Computed values

Mg3ZnO4 (space group Pmmm), -3% uniaxial strain along [100], other dimensions held / PBEsol / mean distance to the closest neighbouring atom: 2.076 Å / shortest Zn–neighbor distance in the first coordination shell: 2.108 Å / first-shell Zn bond distance (max.): 2.112 Å
rhombohedral LaAlO3, uniaxially strained by +2.25% along [11-20], zero transverse strain / PBEsol / mean distance to the closest neighbouring atom: 2.026 Å / shortest Al–neighbor distance in the first coordination shell: 1.909 Å / first-shell Al bond distance (max.): 1.922 Å
cubic Cl3 Cu1 K1 (space group Pm-3m), cell parameters taken from KCdCl3 / PBE / mean distance to the closest neighbouring atom: 2.848 Å / average Cu-site bond length (6 nearest neighbors): 2.630 Å
Sc3B5N8 (space group P3m1), on the lattice of Al3B5N8 / r2SCAN+D3(BJ) / mean distance to the closest neighbouring atom: 1.739 Å / mean first-shell distance ⟨R⟩ for the Sc site: 2.092 Å